According to HSEsol, In<sub>3</sub>Al<sub>2</sub>GaP<sub>3</sub>As<sub>3</sub> in Cm (remark: doubtful: it includes the strain energy of another functional's geometry) has an alloy formation enthalpy from the R3m parent compounds InAlPAs and InGaPAs of 0.126 meV atom⁻¹.